DFT results

cubic TaSe2 in Fd-3m, cubic
functional: r2SCAN
bandwidth of hyperbolic dispersion: 0.00 eV
C* (CIE L*C*h): 19
color coordinate L*: 61
CIELAB red–green component: 1
colour coordinate b*: 19
lowest plasma energy ħω_p over all polarisations: 3.71 eV

Li12Zn3Al3Sn2 in R3m
functional: r2SCAN
bandwidth of hyperbolic dispersion: 0.00 eV
C* (CIE L*C*h): 15
color coordinate L*: 64
CIELAB red–green component: 8
colour coordinate b*: -13
lowest plasma energy ħω_p over all polarisations: 3.58 eV

IrAlSi in F-43m
functional: r2SCAN
bandwidth of hyperbolic dispersion: 0.00 eV
C* (CIE L*C*h): 21
color coordinate L*: 78
CIELAB red–green component: 18
colour coordinate b*: 10
lowest plasma energy ħω_p over all polarisations: 7.52 eV

Nb2Se in C2/m
functional: r2SCAN
bandwidth of hyperbolic dispersion: 0.00 eV
C* (CIE L*C*h): 3
color coordinate L*: 77
CIELAB red–green component: 0.00
colour coordinate b*: 3
lowest plasma energy ħω_p over all polarisations: 2.14 eV

monoclinic Hg5H2ClF2 in C2/m, monoclinic
functional: r²SCAN+rVV10
bandwidth of hyperbolic dispersion: 4.16 eV
C* (CIE L*C*h): 2
color coordinate L*: 74
CIELAB red–green component: 1
colour coordinate b*: 2
lowest plasma energy ħω_p over all polarisations: 0.38 eV

hexagonal Pt3RbB in P6/mmm, hexagonal
functional: r2SCAN
bandwidth of hyperbolic dispersion: 0.00 eV
C* (CIE L*C*h): 5
color coordinate L*: 76
CIELAB red–green component: -3
colour coordinate b*: -4
lowest plasma energy ħω_p over all polarisations: 4.22 eV

hexagonal Ni2YCaAs2 in P63/mmc, hexagonal
functional: r2SCAN
bandwidth of hyperbolic dispersion: 0.14 eV
C* (CIE L*C*h): 16
color coordinate L*: 72
CIELAB red–green component: -8
colour coordinate b*: 14
lowest plasma energy ħω_p over all polarisations: 0.92 eV

MgCd in Pmma
functional: r2SCAN
bandwidth of hyperbolic dispersion: 0.00 eV
C* (CIE L*C*h): 2
color coordinate L*: 94
CIELAB red–green component: -1
colour coordinate b*: 1
lowest plasma energy ħω_p over all polarisations: 6.20 eV

monoclinic BiCaI in P21/m, monoclinic
functional: r2SCAN
bandwidth of hyperbolic dispersion: 1.46 eV
C* (CIE L*C*h): 25
color coordinate L*: 74
CIELAB red–green component: 8
colour coordinate b*: 23
solar absorptance of a flat surface: 46 %

hexagonal GaHgCa in P-6m2, hexagonal
functional: r2SCAN
bandwidth of hyperbolic dispersion: 0.00 eV
C* (CIE L*C*h): 20
color coordinate L*: 86
CIELAB red–green component: -1
colour coordinate b*: 20
lowest plasma energy ħω_p over all polarisations: 4.14 eV

Zr2InN in P63/mmc
functional: r²SCAN+rVV10
bandwidth of hyperbolic dispersion: 0.00 eV
C* (CIE L*C*h): 3
color coordinate L*: 79
CIELAB red–green component: -3
colour coordinate b*: 1
lowest plasma energy ħω_p over all polarisations: 3.62 eV

orthorhombic AlZnSr in Pnma, orthorhombic
functional: r2SCAN
bandwidth of hyperbolic dispersion: 0.00 eV
C* (CIE L*C*h): 10
color coordinate L*: 83
CIELAB red–green component: -4
colour coordinate b*: 9
lowest plasma energy ħω_p over all polarisations: 2.83 eV

LiTlGe in F-43m
functional: r2SCAN
bandwidth of hyperbolic dispersion: 0.00 eV
C* (CIE L*C*h): 3
color coordinate L*: 73
CIELAB red–green component: 1
colour coordinate b*: -3
lowest plasma energy ħω_p over all polarisations: 2.83 eV

AlZr2C MAX phase in P63/mmc, hexagonal
functional: r2SCAN
bandwidth of hyperbolic dispersion: 0.00 eV
C* (CIE L*C*h): 8
color coordinate L*: 70
CIELAB red–green component: 6
colour coordinate b*: -5
lowest plasma energy ħω_p over all polarisations: 2.01 eV

cubic W2CsO6 in Fd-3m, cubic
functional: r2SCAN
bandwidth of hyperbolic dispersion: 0.00 eV
C* (CIE L*C*h): 13
color coordinate L*: 40
CIELAB red–green component: -2
colour coordinate b*: -13
lowest plasma energy ħω_p over all polarisations: 1.02 eV

hexagonal ZnYSb in P63/mmc, hexagonal
functional: r2SCAN
bandwidth of hyperbolic dispersion: 0.00 eV
C* (CIE L*C*h): 11
color coordinate L*: 79
CIELAB red–green component: 4
colour coordinate b*: 10
lowest plasma energy ħω_p over all polarisations: 2.37 eV

BaPdGe3 in I4mm
functional: r2SCAN
bandwidth of hyperbolic dispersion: 0.00 eV
C* (CIE L*C*h): 3
color coordinate L*: 76
CIELAB red–green component: 1
colour coordinate b*: -3
lowest plasma energy ħω_p over all polarisations: 3.89 eV

monoclinic Ta2Te3 in C2/m, monoclinic
functional: r2SCAN
bandwidth of hyperbolic dispersion: 0.00 eV
C* (CIE L*C*h): 5
color coordinate L*: 70
CIELAB red–green component: -1
colour coordinate b*: 5
lowest plasma energy ħω_p over all polarisations: 1.36 eV

tetragonal Ga4Pt4K in I422, tetragonal
functional: r2SCAN
bandwidth of hyperbolic dispersion: 0.00 eV
C* (CIE L*C*h): 7
color coordinate L*: 73
CIELAB red–green component: 1
colour coordinate b*: 7
lowest plasma energy ħω_p over all polarisations: 4.27 eV

rhombohedral Sn3Au2CuSb3 in R3m, rhombohedral
functional: r2SCAN
bandwidth of hyperbolic dispersion: 0.00 eV
C* (CIE L*C*h): 0.00
color coordinate L*: 91
CIELAB red–green component: 0.00
colour coordinate b*: 0.00
lowest plasma energy ħω_p over all polarisations: 5.26 eV

trigonal Bi2MgLi2 in P-3m1, trigonal
functional: r²SCAN+rVV10
bandwidth of hyperbolic dispersion: 0.00 eV
C* (CIE L*C*h): 6
color coordinate L*: 74
CIELAB red–green component: 0.00
colour coordinate b*: 6
lowest plasma energy ħω_p over all polarisations: 4.07 eV

delta-Al3Pd2 in P-3m1, trigonal
functional: r2SCAN
bandwidth of hyperbolic dispersion: 0.00 eV
C* (CIE L*C*h): 14
color coordinate L*: 78
CIELAB red–green component: -1
colour coordinate b*: 14
lowest plasma energy ħω_p over all polarisations: 5.02 eV

cubic AlNi2Ge in Fm-3m, cubic
functional: r2SCAN
bandwidth of hyperbolic dispersion: 0.00 eV
C* (CIE L*C*h): 5
color coordinate L*: 80
CIELAB red–green component: -4
colour coordinate b*: 4
lowest plasma energy ħω_p over all polarisations: 6.44 eV

shandite-type Pb2Pd3Se2
functional: r²SCAN+rVV10
bandwidth of hyperbolic dispersion: 0.00 eV
C* (CIE L*C*h): 1
color coordinate L*: 75
CIELAB red–green component: -1
colour coordinate b*: 0.00
lowest plasma energy ħω_p over all polarisations: 2.17 eV